First-principles data

We ran HSE06-D3(BJ)//r²SCAN+rVV10 on the reaction [C6H14Si]H* + RuO4 → [C6H14Si]ORuO2(OH)* at a full inhibitor layer of butyl(dimethylamino)dimethylsilane (bound by SiMe2(nBu)(NMe2) + H* → SiC6H15* + C2H7N; 2.1 per nm²) on amorphous SiO2 with 4.1 OH per nm² (1.45 nm² cell) (remark: not checked against measurements; its electronic state is in doubt; one patch of a glass that a learned potential made; the slab has a lower form) and found that its transition-state energy (relative to the separated reactants) is 0.38 eV and its activation barrier (from the adsorbed state) is 1.01 eV. When the reaction Mo(CO)6 → MoC6O6(NH2)* (in which the surface's Si-N bond parts, with what it took from the surface in brackets) at a full inhibitor layer of 2,2,6,6-tetramethyl-3,5-heptanedione (enol) (bound by Hthd + NH2* → C11H19O2* + NH3; 1.7 per nm²), less one molecule per cell, on amorphous Si3N4 with 4.3 NH2 and 4.3 NH per nm² (1.16 nm² cell) is calculated with r²SCAN+rVV10 (remark: not checked against measurements; its edge-sharing tetrahedra may be unusually reactive; one patch of a glass that a learned potential made; the reference layer relaxed to a lower form; the slab has a lower form), the transition-state energy (relative to the separated reactants) is 0.96 eV, the activation barrier (from the adsorbed state) is 1.62 eV, the shift of the transition-state energy by the inhibitor (inhibited less uninhibited surface, each at its best site) is -0.04 eV and the reaction energy (from the separated reactants to the adsorbed products) is -0.55 eV. We ran rev-vdW-DF2//r²SCAN+rVV10 on the reaction [C4H9S]* + RuCpEt(CO)2 → Et* + [C4H9S]Ru(C5H5)(CO)2 (RuCpEt(CO)2 = dicarbonyl(cyclopentadienyl)(ethyl)ruthenium) at a full inhibitor layer of butanethiol (bound by BuSH → C4H9S* + ½ H2; 5.7 per nm²) on bare Ru(0001) surface (1.57 nm² cell) (remark: not checked against measurements; from a constrained structure, not a true saddle) and found that its transition-state energy (relative to the separated reactants) is 5.81 eV and its activation barrier (from the adsorbed state) is 6.10 eV. We ran rev-vdW-DF2//r²SCAN+rVV10 on the reaction MoOF4 → MoF4* + O* at a full inhibitor layer of aniline (bound by aniline → C6H6N* + ½ H2; 2.0 per nm²) on bare W(110) surface (1.48 nm² cell) (remark: not checked against measurements) and found that its transition-state energy (relative to the separated reactants) is -3.76 eV, its shift of the transition-state energy by the inhibitor (inhibited less uninhibited surface, each at its best site) is -0.17 eV and its reaction energy (from the separated reactants to the adsorbed products) is -4.41 eV. When the reaction [C4H9S]* + SiH2(NEt2)2 → NEt2* + [C4H9S]SiH2(NEt2) (SiH2(NEt2)2 = bis(diethylamino)silane) at a full inhibitor layer of butanethiol (bound by BuSH → C4H9S* + ½ H2; 5.9 per nm²), less one molecule per cell, on bare Mo(110) surface (1.54 nm² cell) is calculated with r²SCAN+rVV10 (remark: not checked against measurements; from a constrained structure, not a true saddle), the transition-state energy (relative to the separated reactants) is 4.44 eV and the activation barrier (from the adsorbed state) is 4.91 eV. We ran r²SCAN+rVV10 on the reaction O-H* + Hf(NMe2)4 → O-Hf(NMe2)3* + HNMe2 (Hf(NMe2)4 = tetrakis(dimethylamido)hafnium) at a full inhibitor layer of ethanol (bound by EtOH + OH* → C2H5O* + H2O; 5.9 per nm²), less one molecule per cell, on amorphous HfO2 film surface with an areal OH density of 6.7/nm² (1.19 nm² cell) (remark: not checked against measurements; an unconfirmed saddle; one patch of a glass that a learned potential made) and found that its transition-state energy (relative to the separated reactants) is 0.00 eV, its activation barrier (from the adsorbed state) is 0.84 eV and its shift of the transition-state energy by the inhibitor (inhibited less uninhibited surface, each at its best site) is 2.06 eV. We ran optB88-vdW//r²SCAN+rVV10 on the reaction [C6H4N3]* + Ru(tmm)(CO)3 → [C6H4N3]Ru(tmm)(CO)2* + CO (Ru(tmm)(CO)3 = tricarbonyl(trimethylenemethane)ruthenium) at a full inhibitor layer of benzotriazole (bound by benzotriazole → C6H4N3* + ½ H2; 5.0 per nm²) on bare TiN(100) surface (1.78 nm² cell) (remark: not checked against measurements; from a constrained structure, not a true saddle; other bonds change too) and found that its transition-state energy (relative to the separated reactants) is 5.77 eV and its activation barrier (from the adsorbed state) is 6.27 eV.